Calculated properties

r2SCAN+rVV10 gives one He atom in amorphous hydrogenated carbon (a-C:H) containing 36 at.% hydrogen (C96H54 model) (saddle-point configuration in one cell's bottleneck window, ringed by 23 C atoms, centered 1.66 Å from the nearest glass atom before guest insertion, minimum guest–host separation 1.74 Å (He–H)) (remark: the glass is a bond-switching model) a Bader charge on He of -0.03 e, a greatest distance moved by any atom of the glass of 0.12 Å and a deformation energy of the glass of 0.06 eV.

RPBE gives the He–vacancy complex in cubic Ni (Fm-3m, no. 225) (FM, He coordinated by 12 Ni) a Bader charge on He of -0.10 e, a QTAIM atomic basin volume of He of 5.2 Å³, a local magnetic moment on He of 0.01 μB and a defect-induced change in the total magnetic moment of -0.9 μB.